[rVV10] orthorhombic TlGa3O4Cl4 (Fmm2, orthorhombic): electron effective mass = 0.29 m_0
[r2SCAN+SOC] orthorhombic RuNi (Pmmn, orthorhombic): atomic volume = 12.1 Å³ per atom
[r2SCAN] orthorhombic V2Rh3 (Immm, orthorhombic), P = 12 GPa: average DOS within approximately ±0.2 eV of the Fermi level = 0.929 states/eV per atom
[BEEF-vdW] monoclinic LiReCl6 (C2/m, monoclinic): average DOS within approximately ±0.2 eV of the Fermi level = 0.568 states/eV per atom, spin polarization near the Fermi level = 100 %, highest spin magnetic moment among all atomic sites = 1.573 μ_B
[PET-OMat-S+D3(BJ) (machine-learned potential)] monoclinic InGa3TeSeS2 (Cm, monoclinic): incompressibility = 28 GPa
[LDA] Rb2HgSnTe4 (I-42m): E_f = -0.56 eV atom⁻¹
[PBEsol] monoclinic AuPbCl3 (Pm, monoclinic) (remark: doubtful): reciprocal of the direction-averaged inverse hole effective mass = 2.749 m_0
[r2SCAN] tetragonal AlBAs2 (P-4m2, tetragonal): atomic volume = 18.0 Å³ per atom
[PBEsol] La2MnCoSi6 (Amm2), -2.25% biaxial strain in the (001) plane: average DOS within approximately ±0.2 eV of the Fermi level = 0.428 states/eV per atom, energy relative to the unstrained structure = 12.00 meV atom⁻¹, mean biaxial stress (tension positive) = -5.257 GPa
[PET-OMAD-S (machine-learned potential)] monoclinic In3Al2As3P2 (Cm, monoclinic): E_f = -0.30 eV atom⁻¹
[r2SCAN] Rh3PtAl4 (Pmmm): density = 9.390 g/cm^3, mean nearest-neighbour distance = 2.584 Å, a = 3.203 Å, b = 4.108 Å, lattice parameter c = 8.220 Å, average Rh-site bond length (first coordination sphere) = 2.734 Å
[r2SCAN] GaAl2P2Sb (I-4m2), -3.6% uniaxial strain along [001]: atomic volume = 22.9 Å³ per atom
[MACE-MPA-0 (machine-learned potential)] hexagonal PtIr2Cu3 (P-6m2, hexagonal), biaxially strained by +0.75% in the (0001) plane: lowest optical-branch frequency at the BZ center (negative for an imaginary mode) = 43.09 1/cm
[rMS-RPBEl] cubic Ta2WTi (Fm-3m, cubic): atomic volume = 16.9 Å³ per atom
[rev-vdW-DF2] 4H-stannic sulfide: atomic volume = 23.2 Å³ per atom
[r2SCAN] tetragonal MoNi4 (I4/m, tetragonal), biaxially strained by +3% in the (001) plane: lattice strain Δd/d0 of the (001) planes = -3.842 %